First-principles data

Task: estimate the HSE06 result for LiGdS2 (R-3m).
Answer: calculated smallest direct gap 3.55 eV and calculated E_gap with SO coupling 2.45 eV

Q: What does HSE06 give for VTe2I2 (C2/m, no. 12)?
A: The calculated smallest direct gap is 1.35 eV.